Task: estimate the harmonic transition-state theory on RPBE//rev-vdW-DF2 result for SiBr2(CH3)2(ads) → SiBr2CH3(ads) + CH3(ads) on Mo(110) (remark: the path may rise further; only an estimate, as no saddle converged; further bonds break past the saddle).
Answer: 300 °C reverse rate constant per site at unit coverages, log10(k/s⁻¹) 12.5 and base-10 logarithm of the reactive sticking coefficient at 300 °C -8.2

Task: estimate the harmonic transition-state theory on optB88-vdW//rev-vdW-DF2 result for the reaction Ni(tmeda)Cl* + Al(CH3)3Cl* → Ni(tmeda)(CH3)Cl* + Al(CH3)2Cl* on Al/Ni-terminated NiAl(110) (tmeda: tetramethylethylenediamine) (remark: the same calculation in rev-vdW-DF2 missed its lab check on barriers; a bond is so stretched that an adsorbate may be little more than its pieces; the barrier may be far too high, as the path may not begin at the reactant's lowest pose; only an estimate, as no saddle converged; further bonds break past the saddle).
Answer: 300 °C reverse rate constant per site at unit coverages, log10(k/s⁻¹) -8.3

Task: estimate the harmonic transition-state theory on rev-vdW-DF2 result for the decomposition of *CH3C to *CH3 and *C over PtSi(011) with Si termination (axis convention b < a < c) (remark: this method missed its lab check on barriers).
Answer: 300 °C reverse rate constant per site at unit coverages, log10(k/s⁻¹) -7.1

Task: estimate the harmonic transition-state theory on optB88-vdW//rev-vdW-DF2 result for the formation of adsorbed bromine and hydrogen atoms from adsorbed HBr on silicon-terminated hexagonal MoSi2(10-11) (remark: the same calculation in rev-vdW-DF2 missed its lab check on barriers; the surface itself rearranges).
Answer: 300 °C reverse rate constant per site at unit coverages, log10(k/s⁻¹) -1.1

Q: What does harmonic transition-state theory on RPBE//rev-vdW-DF2 give for the reaction Rh(C2H4)2(acac)* → Rh(C2H4)2* + acac* on Rh(211) (acac: acetylacetonate) (remark: a pose with a barely broken bond is lower)?
A: The 300 °C reverse rate constant per site at unit coverages, log10(k/s⁻¹) is -2.9.

Task: estimate the harmonic transition-state theory on RPBE//rev-vdW-DF2 result for the reaction Ti(cyclo[CCHCHCHCH])* → Ti* + cyclo[CCHCHCHCH]* on Si-terminated C54-TiSi2(111) precovered with 2.2 Ti(Cp) per nm² (1.82 nm² cell) (remark: the program warned about an electronic state; only an estimate, as no saddle converged).
Answer: 300 °C reverse rate constant per site at unit coverages, log10(k/s⁻¹) 8.9

Task: estimate the harmonic transition-state theory on RPBE//rev-vdW-DF2 result for the decomposition of adsorbed SiI3N(C(CH3)(NCH3))(CH3) to adsorbed N,N'-dimethylacetamidinate and adsorbed SiI3 over the Ni/Si-terminated (111) surface of NiSi (Me-amd: N,N'-dimethylacetamidinate) (remark: a lower path, on which other bonds change too, may exist; only an estimate, as no saddle converged).
Answer: 300 °C reverse rate constant per site at unit coverages, log10(k/s⁻¹) -14.0 and base-10 logarithm of the reactive sticking coefficient at 300 °C -24.1

Task: estimate the harmonic transition-state theory on RPBE//rev-vdW-DF2 result for the bond scission of adsorbed Ta(CH3O)5 that gives Ta(CH3O)4* and CH3O* on the Si-terminated (10-12) surface of TaSi2.
Answer: 300 °C reverse rate constant per site at unit coverages, log10(k/s⁻¹) -4.4 and base-10 logarithm of the reactive sticking coefficient at 300 °C -18.1

Task: estimate the harmonic transition-state theory on optB88-vdW//rev-vdW-DF2 result for RuH(PF3)2(ads) → Ru(PF3)2(ads) + H(ads) on the Ru(0001) surface (remark: the same calculation in rev-vdW-DF2 missed its lab check on barriers).
Answer: 300 °C reverse rate constant per site at unit coverages, log10(k/s⁻¹) 10.5

Task: estimate the harmonic transition-state theory on RPBE//rev-vdW-DF2 result for CH3Cl(ads) → CH3(ads) + Cl(ads) on the Ir(111) surface (remark: a stray imaginary mode, so a lower structure may lie near; the program warned about an electronic state).
Answer: 300 °C reverse rate constant per site at unit coverages, log10(k/s⁻¹) -4.0 and base-10 logarithm of the reactive sticking coefficient at 300 °C -14.1

Q: What does harmonic transition-state theory on optB88-vdW//rev-vdW-DF2 give for the Langmuir–Hinshelwood reaction AlH(CH3)2* + Ti(N(CH3)2)2Cl2* → AlH(CH3)2Cl* + Ti(N(CH3)2)2Cl* on the Al-terminated (110) facet of γ-phase TiAl (remark: the same calculation in rev-vdW-DF2 missed its lab check on barriers; a bond is so stretched that an adsorbate may be little more than its pieces; the saddle is only one stage's, and another may be higher; DFT didn't follow the whole path)?
A: The 300 °C reverse rate constant per site at unit coverages, log10(k/s⁻¹) is 7.5.

Task: estimate the harmonic transition-state theory on RPBE//rev-vdW-DF2 result for the reaction AlCl3* + CoCl2* → AlCl4* + CoCl* on the Al/Co-terminated CoAl(110) surface (remark: a bond is so stretched that an adsorbate may be little more than its pieces; the program warned about an electronic state; may include the slab's own magnetism; only an estimate, as no saddle converged).
Answer: 300 °C reverse rate constant per site at unit coverages, log10(k/s⁻¹) -3.3

Task: estimate the harmonic transition-state theory on optB88-vdW//rev-vdW-DF2 result for the reaction Ti(N(CH3)2)2* → Ti(CH3NCH2)(N(CH3)2)* + H* on Al-terminated Al3Ti(110) (remark: the same calculation in rev-vdW-DF2 missed its lab check on barriers; the program warned about an electronic state; the barrier may be too low, as DFT didn't follow the whole path).
Answer: 300 °C reverse rate constant per site at unit coverages, log10(k/s⁻¹) 10.3

Task: estimate the harmonic transition-state theory on optB88-vdW//rev-vdW-DF2 result for CH_ad → Cad + H_ad on Co/Si-terminated CoSi(100) (remark: the same calculation in rev-vdW-DF2 missed its lab check on barriers; the surface itself rearranges).
Answer: 300 °C reverse rate constant per site at unit coverages, log10(k/s⁻¹) 6.7

Task: estimate the harmonic transition-state theory on r2SCAN+rVV10//rev-vdW-DF2 result for the reaction CHNH2* → CNH2* + H* on Si-terminated tetragonal WSi2(112) (remark: the same calculation in rev-vdW-DF2 missed its lab check on barriers).
Answer: 300 °C reverse rate constant per site at unit coverages, log10(k/s⁻¹) 2.6

Q: What does harmonic transition-state theory on RPBE//rev-vdW-DF2 give for the reaction Mo((CH3)3CN)(N(CH3)2)* → Mo(N(CH3)2)* + (CH3)3CN* on Mo/N-terminated β-Mo2N(001) (remark: a much lower path may exist; an earlier saddle may be higher)?
A: The 300 °C reverse rate constant per site at unit coverages, log10(k/s⁻¹) is 7.3.